| crystal | space group | system | functional | remark | result |
|---|---|---|---|---|---|
| ScSe2TaTe2 | - | 2D slab | DFT-PBEsol | doubtful: it includes the strain energy of another functional's geometry | formation energy -0.83 eV/atom |
| platinum nickel germanide (PtNiGe2) | P21/c, no. 14 | - | DFT-PBEsol | - | volume 14.6 Å³/atom |